DFT results

formula & space group & system & method & remark & result \\
\hline
platinum cobalt oxide PtCoO$_{2}$ & R-3m & vanadium on the platinum site, 1 out of 7 & DFT (r2SCAN) & - & unit cell dimension a 2.818 Å; c-axis length 17.83 Å; doped-site bond distance d$_{avg}$, averaged over the 2 nearest neighbours 1.989 Å; change in cell volume per atom -0.049 % \\
AgInSe2 & R-3m & Zn substituting for In, 1 in 7 & OFR2 & doubtful: it includes the strain energy of another functional's geometry & ΔE$_{sub}$ 0.76 eV \\
Hf$_{6}$CoPd$_{2}$ intermetallic & Amm2 & - & hybrid DFT (HSE06) & - & calculated bandgap energy 0.00 eV \\
CaScCu$_{2}$Ga$_{2}$ intermetallic & P-3m1 & (11-20) slab, 8.6 Å slab & r²SCAN+D3(BJ)-ATM & - & electronic density of states near the Fermi level (within about 0.2 eV) 0.683 states/eV per atom \\
SrBeAsH & P3m1 & - & DFT (PBEsol) & without LO-TO splitting & highest phonon wavenumber at q = 0 (without LO–TO splitting) 1433 cm⁻¹ \\
Ce$_{2}$CuPtIn intermetallic & Pmc2$_{1}$ & - & DFT (PBEsol) & - & cell volume per atom 21.8 Å³/atom \\
V$_{4}$SbSe$_{8}$ & I-4m2 & neutral interstitial hydrogen atom, 26-atom simulation cell, with respect to the elemental phases & DFT (PBEsol) & - & E$_{form}$ 0.34 eV \\
Fe$_{4}$Ni$_{5}$ intermetallic & I4/mmm & - & DFT (PBEsol) & - & transverse sound velocity v$_{t}$ of the polycrystalline aggregate 2.919 km s⁻¹; θ$_{D}$ from the mean sound velocity 441.6 K \\